Simulation summary

Cu3 O4 Ti1 (space group Cm), Zn on the Cu site (3-fold site), 1 out of 9; GGA-PBEsol (remark: doubtful: the average over energy may be far from the value at the Fermi level itself, and can even change the other way); average DOS within approximately ±0.4 eV of the Fermi level: 0.382 states/eV per atom
Co1 V15 (space group Cmmm); HISS; average DOS within approximately ±0.4 eV of the Fermi level: 1.032 states/eV per atom
bcc Fe, substitutional Sc, 1 out of 32; r²SCAN; average DOS within approximately ±0.4 eV of the Fermi level: 0.790 states/eV per atom; spin polarization near the Fermi level: -65.54 %; total spin magnetic moment of the cell: 80.47 μ_B; highest spin moment of any atom: 2.728 μ_B
CrB-type NiB, In on the Ni site, 1 out of 12; HSE; average DOS within approximately ±0.4 eV of the Fermi level: 0.235 states/eV per atom
Pd9 Ti2 Y1 (space group P4/mmm), Pt on the Pd site (site 4 of 4), 1 out of 18; r²SCAN+rVV10; average DOS within approximately ±0.4 eV of the Fermi level: 0.297 states/eV per atom
Sb3Se4, neutral Se vacancy (6-fold site) in a sheet, 28-atom cell; BEEF-vdW (remark: doubtful: the average over energy may be far from the value at the Fermi level itself, and can even change the other way); average DOS within approximately ±0.4 eV of the Fermi level: 0.225 states/eV per atom
As1 B5 N4 (space group Imm2), Al on the B site (next to 3 N), 1 out of 25; GFN1-xTB (tight binding) (remark: doubtful: the cell isn't fully relaxed); average DOS within approximately ±0.4 eV of the Fermi level: 0.000 states/eV per atom
Ag1 La1 Ni1 Si2 (space group P4/nmm), neutral Ni vacancy defect, 30-site supercell; r²SCAN+rVV10; average DOS within approximately ±0.4 eV of the Fermi level: 0.386 states/eV per atom